Calculated properties

## uncovered (110) face of molybdenum, surface Mo atom (bonded to H and 10 Mo, and to C of the adsorbate; 0.2 Å above the adsorbate-free surface's top heavy atom) beside intact adsorbed InMe3, surface coverage 0.89 nm⁻²
r²SCAN on r²SCAN+rVV10 geometries results
remark: partly dissociated, with a bond stretched by over 18%; at best metastable, as a reacted form is lower
Bader charge of Mo (ground state): 0.29 e
Bader charge of Mo (with the core hole, counting its charge): -0.17 e